{"compound": "NaInTe2O6", "space_group": "No. 61", "method": "r2SCAN0", "computed bandgap energy [eV]": 5.47}